DFT results

Task: estimate the DFT (r2SCAN) result for OsUB₄ (Cmmm).
Answer: crystal density 12.70 g/cm^3, energy above the convex hull of competing phases -30 meV per atom, E_coh 6.92 eV/atom and DOS at the Fermi level 0.45 per eV per atom

Q: What does DFT (PBE) give for orthorhombic RuTe₂?
A: The crystal density is 8.41 g/cm^3, the energy above the convex hull of competing phases is -312 meV per atom and the E_coh is 4.18 eV/atom.
Experiment gives RuTe2 (pyrite, Pa-3) a density of 9.066 g/cm³.

Task: estimate the DFT (r2SCAN) result for CdBa (Pm3̄m).
Answer: crystal density 5.45 g/cm^3, energy above the convex hull of competing phases -27 meV per atom, E_coh 1.90 eV/atom and DOS at the Fermi level 0.71 per eV per atom

Q: What does DFT (r2SCAN) give for Cu₂BaO₂ (I4₁/amd)?
A: The crystal density is 5.98 g/cm^3, the energy above the convex hull of competing phases is -4 meV per atom and the E_coh is 4.60 eV/atom.

Task: estimate the DFT (r2SCAN) result for Ni3Fe2Te2O12 (R3).
Answer: crystal density 6.12 g/cm^3 and energy above the convex hull of competing phases 38 meV per atom

Q: What does DFT (r2SCAN) give for NbO2F (P3121)?
A: The crystal density is 3.97 g/cm^3, the energy above the convex hull of competing phases is -41 meV per atom and the E_coh is 6.35 eV/atom.
When NbO2F (cubic, Pm-3m) is measured, the density is 4 g/cm³ (298 K).

Q: What does DFT (PBE) give for BeV₆P (Pm3̄)?
A: The crystal density is 5.80 g/cm^3, the energy above the convex hull of competing phases is 74 meV per atom, the E_coh is 5.25 eV/atom and the DOS at the Fermi level is 1.84 per eV per atom.

Task: estimate the DFT (r2SCAN) result for YLiK₂F₆ (Fm3̄m).
Answer: crystal density 3.25 g/cm^3, energy above the convex hull of competing phases 56 meV per atom and E_coh 4.86 eV/atom

Q: What does r²SCAN+rVV10 give for HgAgOBr (Pmma)?
A: The crystal density is 7.71 g/cm^3, the energy above the convex hull of competing phases is 60 meV per atom and the E_coh is 2.44 eV/atom.

Task: estimate the r²SCAN+rVV10 result for BaCs₂Te₂ (Ibam).
Answer: crystal density 3.91 g/cm^3 and E_coh 3.21 eV/atom

Task: estimate the DFT (r2SCAN) result for AuEuGe (R32).
Answer: crystal density 10.22 g/cm^3, energy above the convex hull of competing phases -21 meV per atom, E_coh 3.97 eV/atom and DOS at the Fermi level 0.66 per eV per atom

Q: What does DFT (r2SCAN) give for MoRhF₆ (Fm3̄m)?
A: The crystal density is 3.63 g/cm^3, the energy above the convex hull of competing phases is 190 meV per atom, the E_coh is 4.20 eV/atom and the DOS at the Fermi level is 0.41 per eV per atom.

Q: What does DFT (r2SCAN) give for CoV₂B₆ (P6/mmm)?
A: The crystal density is 5.51 g/cm^3, the energy above the convex hull of competing phases is 76 meV per atom, the E_coh is 6.21 eV/atom and the DOS at the Fermi level is 0.23 per eV per atom.

Q: What does r²SCAN+rVV10 give for ScSBr (P3m1)?
A: The crystal density is 3.49 g/cm^3, the energy above the convex hull of competing phases is 53 meV per atom and the E_coh is 4.98 eV/atom.

Q: What does DFT (r2SCAN) give for zuktamrurite (FeP₂)?
A: The crystal density is 5.19 g/cm^3, the energy above the convex hull of competing phases is -38 meV per atom and the E_coh is 4.25 eV/atom.
Measurements on it find a density of 5.12 g/cm³ (X-ray).

Q: What does DFT (r2SCAN) give for LuB₃O₆ (Pca2₁)?
A: The crystal density is 6.05 g/cm^3, the energy above the convex hull of competing phases is 58 meV per atom and the E_coh is 6.90 eV/atom.

Q: What does DFT (r2SCAN) give for CuSrIO₆ (R3)?
A: The crystal density is 4.69 g/cm^3, the energy above the convex hull of competing phases is 78 meV per atom and the E_coh is 3.77 eV/atom.

Task: estimate the r²SCAN+rVV10 result for Nb₃SeCl₇ (P3m1).
Answer: crystal density 3.99 g/cm^3, energy above the convex hull of competing phases -54 meV per atom and E_coh 4.54 eV/atom

Task: estimate the vdW-DF-cx result for Ca₃S₂Br₂ (R3̄m).
Answer: crystal density 3.09 g/cm^3

Q: What does DFT (r2SCAN) give for Ga₃Zr₃Sc₂ (P6₃/mcm) (non-spin-polarized)?
A: The crystal density is 5.84 g/cm^3, the E_coh is 4.78 eV/atom and the DOS at the Fermi level is 0.822 per eV per atom.

Q: What does DFT (r2SCAN) give for Ni3Si (Fm-3m)?
A: The crystal density is 8.09 g/cm^3, the E_coh is 5.01 eV/atom and the DOS at the Fermi level is 0.631 per eV per atom.
Measurements on Ni3Si (cubic, Pm-3m) find a density of 7.9 g/cm³.

Q: What does DFT (r2SCAN) give for Al₂CaO₄ (Cmcm)?
A: The crystal density is 3.95 g/cm^3, the energy above the convex hull of competing phases is 90 meV per atom and the E_coh is 6.18 eV/atom.
In experiments on Al2CaO4 (orthorhombic), the density is 2.98 g/cm³ (single crystal).

Q: What does DFT (r2SCAN) give for Co₆TaTi₂Ge₃ (I4/mmm)?
A: The crystal density is 9.28 g/cm^3, the energy above the convex hull of competing phases is 147 meV per atom, the E_coh is 5.08 eV/atom and the DOS at the Fermi level is 0.35 per eV per atom.

Task: estimate the DFT (PBE) result for PtCs₂O₂ (Cmcm).
Answer: crystal density 6.29 g/cm^3, energy above the convex hull of competing phases 127 meV per atom and E_coh 3.56 eV/atom